Simulation summary

AsRhTe (space group Pca21) by PET-OMAD-S+D3(BJ) (machine-learned potential) => bulk modulus 138 GPa